DFT results

[r2SCAN meta-GGA] CoSi (space group P213), free-standing 1.1 nm thick (100) film, 20 atomic layers, both faces Co/Si-terminated and cut 0.87 Å above the next Co/Si layer, with 5.2 H atoms/nm² adsorbed in an ordered layer on the top face (remark: this method missed its lab check on elements' work functions; magnetic here, unlike the bulk, perhaps spuriously): electron work function W, mean of the top and bottom sides = 4.48 eV
[r2SCAN ΔSCF on r2SCAN+rVV10 geometries] α-cristobalite SiO2(101) with 4.9 single silanols per nm², O atom (in Cl3H2MoO2; bonded to H and Mo; donating an H bond to O; one of 2 alike) of the adsorbed product of the step O-MoOCl3* + H2O → O-MoCl3(OH)2* (earlier: MoOCl4 binds at O-H and loses Cl as HCl), coverage 0.61 per nm² (remark: not checked against measurements; the product may have lower forms): O 1s binding energy minus that of O bonded to Mo in gaseous MoOCl4 = -1.24 eV, ΔBE_initial(O 1s) vs. O bonded to Mo in MoOCl4(g) = -0.89 eV, final-state component ΔE_final of the O 1s shift from O bonded to Mo in MoOCl4 gas = -0.35 eV